Calculated properties

gas-phase dissociative electron capture by Mg(OH)(CF3COCHCOCF3) yielding CF3COCHCOCF3⁻ and neutral Mg(OH), hfac: hexafluoroacetylacetonato; r²SCAN-D4//ωB97X-D3(BJ) (remark: not checked against measurements); thermochemical threshold energy at 0 K: 1.25 eV
gas-phase dissociative attachment (e + TaF5(PH3) → F + TaF4(PH3)⁻, anion made up of weakly associated fragments); CCSD(T)//ωB97X-D3(BJ) (remark: not checked against measurements); thermochemical threshold energy at 0 K: 4.41 eV
the gas-phase dissociative electron attachment e⁻ + Mo(CO)4(py) → Mo(CO)3(py)⁻ + CO, py: pyridine; r²SCAN-D4//ωB97X-D3(BJ) (remark: not checked against measurements); thermochemical threshold energy at 0 K: 0.12 eV
gas-phase dissociative electron attachment e⁻ + Hf(NMe2)3(SMe) → Hf(NMe2)3⁻ + SMe; PBE0-D3(BJ)//ωB97X-D3(BJ) (remark: not checked against measurements); thermochemical threshold energy at 0 K: 3.92 eV
gas-phase dissociative electron attachment e⁻ + Mg(OH)(Me-amd) → Mg(Me-amd)⁻ + OH, Me-amd: N,N'-dimethylacetamidinato; B2GP-PLYP-D3(BJ)//ωB97X-D3(BJ) (remark: not checked against measurements); thermochemical threshold energy at 0 K: 4.49 eV
gas-phase ion-pair formation e⁻ + Ir(CO)(PMe3) → Ir(CO)⁻ + PMe3⁺ + e⁻; CCSD(T)//ωB97X-D3(BJ) (remark: not checked against measurements; includes a large, rough spin-orbit shift); thermochemical threshold energy at 0 K: 8.75 eV
gas-phase ion-pair formation e⁻ + InMe(NHtBu) → In(NHtBu)⁺ + CH3⁻ + e⁻; CCSD(T)//ωB97X-D3(BJ) (remark: not checked against measurements); thermochemical threshold energy at 0 K: 7.93 eV
gas-phase dissociative ionization e⁻ + WCl5(NMe3) → WCl4(NMe3) + Cl⁺ + 2 e⁻; B2GP-PLYP-D3(BJ)//ωB97X-D3(BJ) (remark: not checked against measurements); thermochemical threshold energy at 0 K: 15.52 eV
gas-phase dissociative ionization e⁻ + As(NH2)(NHtBu)2 → As(NH2)(NHtBu)⁺ + NHtBu + 2 e⁻; r²SCAN-D4//ωB97X-D3(BJ) (remark: not checked against measurements); thermochemical threshold energy at 0 K: 8.41 eV
the gas-phase dissociative electron attachment e⁻ + Zr(SiH3)(NMe2)3 → Zr(SiH3)(NMe2)2 + NMe2⁻; ωB97M-V//ωB97X-D3(BJ) (remark: not checked against measurements); thermochemical threshold energy at 0 K: 3.58 eV
the gas-phase dissociative electron attachment e⁻ + Nb(SiMe3)Cl4 → NbCl4⁻ + SiMe3; r²SCAN-D4//ωB97X-D3(BJ) (remark: not checked against measurements); thermochemical threshold energy at 0 K: -0.88 eV
the gas-phase ion-pair formation e⁻ + AsMe2(OtBu) → AsMe(OtBu)⁺ + CH3⁻ + e⁻; r²SCAN-D4//ωB97X-D3(BJ) (remark: not checked against measurements); thermochemical threshold energy at 0 K: 9.60 eV
gas-phase dissociative electron attachment e⁻ + Zr(NCO)(NMe2)3 → Zr(NMe2)3 + NCO⁻; PBE0-D3(BJ)//ωB97X-D3(BJ) (remark: not checked against measurements); thermochemical threshold energy at 0 K: 1.97 eV
gas-phase dissociative electron attachment e⁻ + As(NHMe)3 → As(NHMe)2 + NHMe⁻; ωB97M-V//ωB97X-D3(BJ) (remark: not checked against measurements); thermochemical threshold energy at 0 K: 2.36 eV
gas-phase electron-impact dissociative ionization Mn(CF3)(CO)5 + e⁻ → CF3⁺ + Mn(CO)5 + 2e⁻; B2GP-PLYP-D3(BJ)//ωB97X-D3(BJ) (remark: not checked against measurements); thermochemical threshold energy at 0 K: 11.01 eV
gas-phase dissociative electron attachment e⁻ + YCl3(PMe3) → YCl3⁻ + PMe3; ωB97M-V//ωB97X-D3(BJ) (remark: not checked against measurements); thermochemical threshold energy at 0 K: -0.01 eV
gas-phase dissociative ionization e⁻ + Hf(NMe2)(OH)3 → Hf(OH)3 + NMe2⁺ (rearranged) + 2 e⁻; CCSD(T)//ωB97X-D3(BJ) (remark: not checked against measurements); thermochemical threshold energy at 0 K: 9.72 eV
reaction SnCl3(NSi2H6)(g) + e⁻ → SnCl2(NSi2H6)⁺(g) + Cl(g) + 2e⁻; CCSD(T)//ωB97X-D3(BJ) (remark: not checked against measurements); thermochemical threshold energy at 0 K: 11.52 eV
gas-phase dissociative electron attachment e⁻ + Co(NH2)(iPr-amd) → Co(NH2)⁻ + iPr-amd, iPr-amd: N,N'-diisopropylacetamidinato; B2GP-PLYP-D3(BJ)//ωB97X-D3(BJ) (remark: not checked against measurements); thermochemical threshold energy at 0 K: 3.34 eV
gas-phase dissociative ionization e⁻ + ScH(NEtMe)2 → ScH(NEtMe) + NEtMe⁺ (rearranged) + 2 e⁻; r²SCAN-D4//ωB97X-D3(BJ) (remark: not checked against measurements); thermochemical threshold energy at 0 K: 8.96 eV
gas-phase dissociative ionization e⁻ + P(OH)(OiPr)2 → P(OiPr)2⁺ + OH + 2 e⁻; ωB97M-V//ωB97X-D3(BJ) (remark: not checked against measurements); thermochemical threshold energy at 0 K: 10.42 eV
the gas-phase dissociative electron attachment e⁻ + BMe2(tBu) → BMe2 + tBu⁻; r²SCAN-D4//ωB97X-D3(BJ) (remark: not checked against measurements); thermochemical threshold energy at 0 K: 3.76 eV
the gas-phase dissociative electron attachment e⁻ + RuH(hfac)(CO)2 → Ru(hfac)(CO)2 + H⁻, hfac: hexafluoroacetylacetonato; PBE0-D3(BJ)//ωB97X-D3(BJ) (remark: not checked against measurements); thermochemical threshold energy at 0 K: 2.14 eV
gas-phase dissociative electron attachment e⁻ + PMe2(NEtMe) → PMe(NEtMe) + CH3⁻; PBE0-D3(BJ)//ωB97X-D3(BJ) (remark: not checked against measurements); thermochemical threshold energy at 0 K: 2.93 eV
gas-phase ion-pair formation e⁻ + CoCp(CO)(py) → CoCp(CO)⁻ + pyridine⁺ + e⁻, py: pyridine; B2GP-PLYP-D3(BJ)//ωB97X-D3(BJ) (remark: not checked against measurements; a ground state's spin is unsure; spin-contaminated); thermochemical threshold energy at 0 K: 8.73 eV
gas-phase dissociative electron attachment e⁻ + Ru(vtms)(CO)4 → Ru(CO)4⁻ + SiMe3(vinyl), vtms: vinyltrimethylsilane; PBE0-D3(BJ)//ωB97X-D3(BJ) (remark: not checked against measurements); thermochemical threshold energy at 0 K: -0.64 eV
gas-phase dissociative ionization e⁻ + AsCl2(NHtBu) → AsCl2⁺ + NHtBu + 2 e⁻; CCSD(T)//ωB97X-D3(BJ) (remark: not checked against measurements); thermochemical threshold energy at 0 K: 11.49 eV
Nb(i-C3H7)Cl4(g) + e⁻ → NbCl4(g) + i-C3H7⁻(g); r²SCAN-D4//ωB97X-D3(BJ) (remark: not checked against measurements); thermochemical threshold energy at 0 K: 1.79 eV
gas-phase dissociative ionization e⁻ + YH(OiPr)2 → Y(OiPr)2 + H⁺ + 2 e⁻; ωB97M-V//ωB97X-D3(BJ) (remark: not checked against measurements); thermochemical threshold energy at 0 K: 16.48 eV
the gas-phase dissociative ionization e⁻ + InPhCl2 → InCl2⁺ + Ph + 2 e⁻; CCSD(T)//ωB97X-D3(BJ) (remark: not checked against measurements); thermochemical threshold energy at 0 K: 11.31 eV
the gas-phase dissociative ionization e⁻ + Ti(OMe)4(AsH3) → Ti(OMe)4 + AsH3⁺ + 2 e⁻; r²SCAN-D4//ωB97X-D3(BJ) (remark: not checked against measurements); thermochemical threshold energy at 0 K: 9.82 eV
appearance of Cl⁺ from gaseous VCl3(NiPr2) under electron impact (co-products: VCl2(NiPr2) + 2 e⁻); PBE0-D3(BJ)//ωB97X-D3(BJ) (remark: not checked against measurements); thermochemical threshold energy at 0 K: 16.25 eV